First-principles data

According to LDA, the ordered CoGa<sub>0.75</sub>Al<sub>0.25</sub> (110) surface [P4/mmm, no. 123] (thickness t = 4.0 Å) has a net magnetic moment of 0.27 μB/atom.
According to HSE06+D3(BJ), Fe<sub>2</sub>Te [P-3m1, no. 164] has a net magnetic moment of 1.99 μB/atom.
At the LDA level, a two-dimensional structure of CdVI<sub>4</sub> [C2/m, no. 12] (layer number N = 1) shows a net magnetic moment of 0.50 μB/atom.
According to HSE, H2V2O5 [C2/m] has a net magnetic moment of 0.22 μB/atom.
According to GGA-PBEsol, VNb<sub>2</sub>S<sub>6</sub> [P-31m, no. 162] (remark: doubtful: the run may have ended in a false, metastable or unconverged electronic or spin state) has a net magnetic moment of 0.00 μB/atom.
At the LDA level, Bi<sub>2</sub>Mn<sub>2</sub>Ca [P2<sub>1</sub>/m, no. 11] (remark: not the ground state) shows a net magnetic moment of 1.41 μB/atom.
At the MGGAC level, a film, in (10-10) orientation, of Cd<sub>2</sub>Pr (about 9 Å thick, with lithium in place of the outermost cadmium) shows a net magnetic moment of 1.16 μB/atom.
According to GGA-PBEsol, a (001) film of Ti2Co (about 10 Å thick ({100} on the underlying cubic axes), with Nb for the outermost Ti) (remark: doubtful) has a net magnetic moment of 0.42 μB/atom.